First-principles data

Crystal & System & Functional & Remark & Result \\
\hline
reaction NH3* → NH2* + H* on Ru(0001) precovered with 2.0 tmm per nm² & 1.02 nm² cell, tmm: trimethylenemethane & harmonic transition-state theory on rev-vdW-DF2 & this method missed its lab check on clean surfaces' barriers & log₁₀ of the forward rate constant k$_{f}$ (s⁻¹) at 200 °C 2.6; log₁₀ of the forward rate constant k$_{f}$ (s⁻¹) at 300 °C 4.4; log₁₀ of the forward rate constant k$_{f}$ (s⁻¹) at 400 °C 5.6; log10 of the reverse reaction rate per site in s⁻¹ at unit coverages and 300 °C 0.6 \\
elementary step CHOH* + * → COH* + H* on Mo(111) & - & harmonic transition-state theory on optB88-vdW//rev-vdW-DF2 & the same calculation in rev-vdW-DF2 missed its lab check on barriers & log₁₀ of the forward rate constant k$_{f}$ (s⁻¹) at 200 °C 9.1; log₁₀ of the forward rate constant k$_{f}$ (s⁻¹) at 300 °C 9.8; log₁₀ of the forward rate constant k$_{f}$ (s⁻¹) at 400 °C 10.3; log10 of the reverse reaction rate per site in s⁻¹ at unit coverages and 300 °C 4.9 \\
the reaction RhF6* + B* → RhF5* + BF* on Rh(111) & - & harmonic transition-state theory on optB88-vdW//rev-vdW-DF2 & the same calculation in rev-vdW-DF2 missed its lab check on barriers & log10 of the forward rate constant in s⁻¹ at 200 °C, per site at unit coverages 7.2; log10 of the forward rate constant in s⁻¹ at 300 °C, per site at unit coverages 8.1; log10 of the forward rate constant in s⁻¹ at 400 °C, per site at unit coverages 8.7; log10 of the reverse reaction rate per site in s⁻¹ at unit coverages and 300 °C -19.8 \\